## PbS₂Sn (Pmc2₁, No. 26)
r²SCAN+rVV10 results
averaged effective mass of the heavier carrier type (electron or hole): 0.54 m₀